First-principles data

transition-state theory on HSE06-D3(BJ)//r2SCAN+rVV10 predicts that the reaction O-AlMeCl* + H2O + H2O → O-AlCl(OH)* + CH4 + H2O (co-reactant's ligand exchange; following O-H* + AlMe2Cl → O-AlMeCl* + CH4; the grafted Al is bonded to one O and one OH of the surface) on α-cristobalite SiO2(101) with 4.9 single silanols per nm² (1.63 nm² cell) (remark: r2SCAN+rVV10 missed its lab check on barriers) has a log10 of the rate constant of crossing the barrier in s⁻¹ (from the adsorbed state, 100 °C) of -1.2, a log10 of the rate constant of crossing the barrier in s⁻¹ (from the adsorbed state, 200 °C) of 1.6, a log10 of the rate constant of crossing the barrier in s⁻¹ (from the adsorbed state, 300 °C) of 3.4 and a log10 of the rate constant of crossing the barrier in s⁻¹ (from the adsorbed state, 400 °C) of 4.7.
transition-state theory on ωB97M-V//r2SCAN+rVV10 predicts that the reaction SiH3Cl(g) → SiH2Cl* + H* (dissociative adsorption) at the two atoms of one dimer (bare Ge and bare Ge) on otherwise H-passivated Si(001)-2×1 surface (surface cell area 2.36 nm²) (remark: r2SCAN+rVV10 missed its lab check on barriers) has a log10 of the rate constant of crossing the barrier in s⁻¹ (from the adsorbed state, 800 °C) of 9.9 and a log10 of the rate constant of crossing the barrier in s⁻¹ (from the adsorbed state, 1000 °C) of 10.3.
transition-state theory on rev-vdW-DF2//r2SCAN+rVV10 predicts that the reaction Si-H* + SiMe3Cl → Si-SiMe3* + HCl (ligand exchange on a hydrogen-ended surface) on Si(100)-(2×1), with one H on each dimer atom (1.18 nm² cell) (remark: not checked against measurements) has a log10 of the rate constant of crossing the barrier in s⁻¹ (from the adsorbed state, 300 °C) of -2.5 and a log10 of the rate constant of crossing the barrier in s⁻¹ (from the adsorbed state, 400 °C) of -0.3.
transition-state theory on rev-vdW-DF2//r2SCAN+rVV10 gives the reaction N-H* + Si(OEt)4 → N-Si(OEt)3* + EtOH (first ligand exchange) on β-Si3N4(0001) with 6.0 NH2 and 6.0 NH per nm² (1.50 nm² cell) (remark: r2SCAN+rVV10 missed its lab check on barriers; a higher saddle may lie on the way) a log10 of the rate constant of crossing the barrier in s⁻¹ (from the adsorbed state, 100 °C) of -2.1, a log10 of the rate constant of crossing the barrier in s⁻¹ (from the adsorbed state, 200 °C) of 1.0, a log10 of the rate constant of crossing the barrier in s⁻¹ (from the adsorbed state, 300 °C) of 3.0 and a log10 of the rate constant of crossing the barrier in s⁻¹ (from the adsorbed state, 400 °C) of 4.4.
transition-state theory on rev-vdW-DF2//r2SCAN+rVV10 gives the etch step *HfCl2 + *O + HF(g) + HF(g) → *HfCl2-F + *O-H + HF(g) (HF splitting its H-F bond over HfCl2 and O, with a second HF as the proton's relay) on chlorinated m-HfO₂(-111) with 2.3 terminal and 6.9 bridging Cl per nm² (at a site where one Hf atom starts bonded to O at 1.98, O at 2.03, O at 2.06, O at 2.17, O at 2.31, Cl at 2.42, Cl at 2.73 Å, 1.31 nm² cell) (remark: not checked against measurements; a higher saddle may lie on the way; includes the strain of a crowded layer) a log10 of the rate constant of crossing the barrier in s⁻¹ (from the adsorbed state, 25 °C) of -10.7, a log10 of the rate constant of crossing the barrier in s⁻¹ (from the adsorbed state, 250 °C) of -1.7 and a log10 of the rate constant of crossing the barrier in s⁻¹ (from the adsorbed state, 600 °C) of 3.0.